Calculated properties

Within DFT-r2SCAN, RuBiSe (space group P21/c) is found to have an electron effective mass of 0.49 m_e.
Within DFT-r2SCAN, Zr2TiSiO8 (space group C222) (remark: doubtful) is found to have an electron effective mass of 1.32 m_e.
Within r²SCAN+SOC, Ta2NbRu6Pt3 (space group C2/m) is found to have a formation energy of -0.5 eV/atom.
Within rVV10, Hf2TaSe4Te2 (space group P3m1) (remark: without LO-TO splitting) is found to have a highest zone-center phonon of 218 cm-1.
2H-molybdenum ditelluride (space group P63/mmc) (strained +3.6% in shear between [11-20] and [0001]) was studied in rVV10, where its lowest optical phonon at the zone centre (negative if imaginary) equals 20.04 cm⁻¹.
Within DFT-HSE06, LaNi2Al3 (space group P6/mmm) (remark: without LO-TO splitting) is found to have a highest zone-center phonon of 418 cm-1.
TiTa2W3 (space group P-3m1) was studied in DFT (LDA), where its density of states within about 0.2 eV of the Fermi level equals 1.061 states/eV per atom.
MoPt2-type WPt2 (under uniaxial strain of -0.75% in the [100] direction) was studied in DFT-PBEsol, where its volume equals 15 Å³/atom.
Within PBEsol+D3(BJ), CsRbZnSe (space group F-43m) is found to have a hole mass (harmonic mean over directions) of 0.807 m_e, a shear modulus (Hill average) of 9.61 GPa, a Young's modulus (Hill average) of 24.84 GPa, an elastic constant C11 of 25.10 GPa and an elastic constant C12 of 17.43 GPa.
Within PET-OMAD-S (machine-learned potential), Sn3BiSbSe6 (space group P312) is found to have an elastic Debye temperature of 187.4 K.
Within DFT-PBEsol, Cu2B2STeSe2 (space group C2) is found to have a longitudinal speed of sound in a polycrystal of 5.442 km/s, a transverse speed of sound in a polycrystal of 3.026 km/s and an elastic Debye temperature of 391.4 K.
Within DFT-HSE06, TaAg2In (space group P4mm) (remark: without LO-TO splitting) is found to have a highest zone-center phonon of 171 cm-1.